Simulation summary

Crystal & Space group & Functional & Result \\
\hline
Al$_3$BP$_4$ & P6$_3$mc & r²SCAN & D$_{calc}$ 2.475 g/cm3; mean NN distance 2.137 Å; cell length a 7.396 Å; c 6.107 Å; average distance between B and its 4 nearest neighbours 2.032 Å; average distance between Al and its 4 nearest neighbours 2.362 Å \\
AgMnInS$_3$ & P1 & PBEsol & maximum local spin moment 3.956 μB \\